First-principles data

Within DFT (r2SCAN), a Ca₃Mg₄(101) slab (space group No. 139) (film thickness 3.7 Å) is found to have a work function of 3.01 eV. a Ge₃Sc(001) slab (space group No. 63) (film thickness 9.5 Å) was studied in TASK, where its work function equals 4.06 eV.